When Ga5As4Sb (space group Cm) is calculated with PET-MAD-S 1.6 (machine-learned potential), the V/N is 23.9 Å³/atom. When cubic InN (110) (3.5 Å slab) is calculated with PBEsol, the surface energy γ is 1.22 J/m2. We ran r²SCAN+D3(BJ) on BaGeLi$_{2}$S$_{4}$ (100) (space group I$\bar{4}$2m, no. 121) (16.7 Å slab) and found that its IP is 6.36 eV. When Tl (space group P6$_{3}$/mmc, no. 194) is calculated with WC, the density of states within about 0.2 eV of the Fermi energy is 0.381 states/eV per atom and the mean Fermi speed is 12.74 10⁵ m/s.